DFT results

Within PBEsol ΔSCF on r2SCAN geometries, a substitutional beryllium dopant in diamond-cubic Ge (No. 227) (at the measured lattice, charge -2, atom: Ge with 1 Be at 2.24 Å and 3 Ge at 2.46 Å, 2.2 Å from the defect) (remark: such values missed their lab check; one k-point can split like atoms by about 0.3 eV) is found to have a core-level Ge 2p binding-energy shift (relative to the perfect crystal) of -0.81 eV.